We ran r2SCAN on r2SCAN+rVV10 geometries on a surface Ni atom (bonded to 4 Si, and to Si of the adsorbate; level with the adsorbate-free surface's top heavy atom) beside reacted SiF2 (split into FSi (on Ni and Si) and F (on Si)) on bare NiSi(010), in the setting Pnma, whose b is the shortest axis (coverage 0.89 per nm²) (remark: the thin slab distorts; the surface is metastable, as it has a lower form; other products may be lower) and found that its Bader charge on Ni in the ground state is -0.61 e and its final-state partial charge on Ni from Bader analysis, including the charge of the core hole is -0.22 e.
We ran PW6B95-D3(BJ)//ωB97X-D3(BJ) on the reactant complex of the gas-phase reaction Mo(cyclo[CH2CHCHCHCHCHCH])(CO)2 + HOSiH2OSiH2OH → MoH(cyclo[CH2CHCHCHCHCHCH])(OSiH2OSiH2OH)(CO)2 (singlet; second reactant: a molecular model of a pair of neighbouring silanols; surface modeled: silica) (remark: not checked against measurements) and found that its 298 K enthalpy referenced to the isolated reactants is -112.8 kJ/mol.
We ran r²SCAN on decohesion between adjacent (100) planes in Si (silicon) in Fd-3m, cubic (remark: this method missed its lab check; leaves out plastic flow and lattice trapping) and found that its mode I critical stress intensity factor from the Griffith criterion, minimized over crack-front directions is 0.70 MPa m^0.5 and its maximum Griffith mode-I fracture toughness over crack-front directions is 0.71 MPa m^0.5.
We ran RPBE//r2SCAN+rVV10 on the etch step (*O)3Si(CH3) + H2O(g) → (*O)3Si(OH) + CH4(g) (H2O replacing CH3) on a-SiO₂ (4.1 Si-CH₃/nm²) (initial coordination shell of the reacting Si: 3 O at 1.61, 1.64 and 1.66 Å plus 1 C at 1.84 Å, scissile bond 1.84 Å, supercell area 1.45 nm²) (remark: r2SCAN+rVV10 missed its lab check on barriers; may include the release of crowding strain; one patch of a glass that a learned potential made; one site of one small amorphous model) and found that its activation energy Ea with respect to the adsorbed reactant state is 2.25 eV, its TS energy relative to isolated reactants is 2.14 eV and its ΔE‡_rev (adsorbed products → TS) is 3.27 eV.